Simulation summary

When B3Ni7 in P63mc, No. 186 is calculated with r²SCAN, the optical absorption per unit volume of a small spherical particle in water between 400 and 700 nm is 19 μm²/μm³ and the optical absorption per unit volume of a small spherical particle in water between 700 and 1350 nm is 5.5 μm²/μm³.
When FeGaTi2 in P4/mmm, No. 123 is calculated with r²SCAN, the Ga 4p electron count per atom (filled states) is 2.6 and the occupied Ga 4p band center relative to the Fermi level is -3.14 eV.
We ran r2SCAN+rVV10 on S4SiTlY in P21/m, No. 11 and found that its average atomic basin volume of thallium from Bader analysis is 30.1 Å³, its average atomic basin volume of yttrium from Bader analysis is 14.7 Å³, its average atomic basin volume of silicon from Bader analysis is 5.3 Å³ and its average atomic basin volume of sulfur from Bader analysis is 29.5 Å³.
When Cr2MnO8Sb in Cmmm, No. 65 is calculated with r2SCAN+U, the E_f is -1.96 eV atom⁻¹.
When PtY2Zn3 in Pmm2, No. 25 is calculated with r²SCAN, the optical absorption per unit volume of a small spherical particle in water between 400 and 700 nm is 33 μm²/μm³ and the optical absorption per unit volume of a small spherical particle in water between 700 and 1350 nm is 4.4 μm²/μm³.
We ran r²SCAN on IrRh5Zr6 in Immm, No. 71 and found that its resistivity × MFP, worst axis is 13.9 ×10⁻¹⁶ Ω m².
We ran r²SCAN on Ti3VN in Pm-3m and found that its g(EF) is 0.68 per eV per atom.
We ran r²SCAN on AlNbPt6 in P4/mmm, No. 123 and found that its NN Nb–Pt separation is 2.78 Å, its NN Pt–Al separation is 2.78 Å and its first-neighbor distance r(Pt–Pt) is 2.78 Å.
When V5C2 in C2/c is calculated with r²SCAN, the E_f is -0.45 eV atom⁻¹.
When Ca4GaNbO8 in P21/c is calculated with r²SCAN, the b-axis hole mass mh,b is 3.6 mₑ and the mh* (13° from c*) is 13 mₑ.
We ran r2SCAN shifted to the HSE06 gap on Ca2Li3Se6U in C2/m, No. 12 and found that its static refractive index n(0) is 2.41, its electronic part of the relative permittivity (εel) is 5.82, its n(589 nm) is 2.64, its long-wavelength birefringence is 0.023, its birefringence Δn at 589 nm is 0.021 and its energy at which direct absorption first reaches 1 per micrometre is 2.62 eV.
When GaInPt in P-62m, No. 189 is calculated with r²SCAN, the g(EF) is 0.40 per eV per atom.
We ran r2SCAN+U+rVV10 on TiH2I3 in P63/mmc and found that its mean Bader charge on titanium atoms is 1.63 e, its mean Bader charge on hydrogen atoms is -0.01 e and its mean Bader charge on iodine atoms is -0.54 e.
We ran r2SCAN+rVV10 on BeBrF in P21/c, No. 14 and found that its energy above the ground-state hull is 14 meV atom⁻¹, its cohesive energy (E_coh) is 4.40 eV atom⁻¹ and its density ρ is 3.16 g cm⁻³.
When AgAu10Ga2 in Fmmm, No. 69 is calculated with r²SCAN, the Ag 4d partial density of states at the Fermi level per eV per Ag atom is 0.028, the Au 5d partial density of states at the Fermi level per eV per Au atom is 0.080, the Ga 4s partial density of states at the Fermi level per eV per Ga atom is 0.069 and the Ga 4p partial density of states at the Fermi level per eV per Ga atom is 0.38.
When CeGa in Cmcm, No. 63 is calculated with r²SCAN, the intraband plasma frequency is 2.44 eV, the RMS Fermi velocity is 2.44 ×10⁵ m/s, the ρλ is 22.7 ×10⁻¹⁶ Ω m², the plasma frequency along the direction where it is lowest is 2.05 eV, the largest principal plasma frequency is 3.02 eV and the ρ × λ (best axis) is 14.6 ×10⁻¹⁶ Ω m².
We ran r²SCAN on Sc4GeSe3 in I4/mmm and found that its imaginary part of the dielectric constant due to interband transitions at 3 eV is 8.7 and its imaginary part of the dielectric constant due to interband transitions at 5 eV is 7.2.
We ran r²SCAN on strontiohurlbutite (Be2O8P2Sr) and found that its average atomic basin volume of strontium from Bader analysis is 17.3 Å³, its average atomic basin volume of beryllium from Bader analysis is 1.4 Å³, its average atomic basin volume of phosphorus from Bader analysis is 2.7 Å³ and its average atomic basin volume of oxygen from Bader analysis is 15.7 Å³.
When Sc4MgFe in F-43m is calculated with r²SCAN, the net magnetization is 0.07 Bohr magnetons per atom.
When B5Ir2RhW2 in Imm2, No. 44 is calculated with r²SCAN, the g(EF) is 0.29 per eV per atom.
We ran r²SCAN on Al3YZr5 in P63/mcm, No. 193 and found that its Vzz at the Y nucleus is 7.60 ×10²¹ V/m², its asymmetry parameter η of the Y EFG tensor is 0.00, its Vzz at the Al nucleus is 0.67 ×10²¹ V/m², its asymmetry parameter η of the Al EFG tensor is 0.50, its magnitude of the Al quadrupole coupling constant is 2.36 MHz and its position of the highest-frequency peak in the aluminum NQR spectrum is 0.678 MHz.
We ran r²SCAN on Hf2Mn in Cmcm, No. 63 and found that its mean Bader charge on hafnium atoms is 0.34 e and its mean Bader charge on manganese atoms is -0.69 e.
We ran r²SCAN on Au2Hf3NiZn3 in P-62m, No. 189 and found that its Hf 5d partial density of states at the Fermi level per eV per Hf atom is 1.10, its Ni 3d partial density of states at the Fermi level per eV per Ni atom is 0.41, its Au 5d partial density of states at the Fermi level per eV per Au atom is 0.093 and its Zn 3d partial density of states at the Fermi level per eV per Zn atom is 0.014.
We ran r²SCAN on CaCu3Se3 in R-3, No. 148 and found that its optical absorption per unit volume of a small spherical particle in water between 400 and 700 nm is 2.5 μm²/μm³ and its optical absorption per unit volume of a small spherical particle in water between 700 and 1350 nm is 16 μm²/μm³.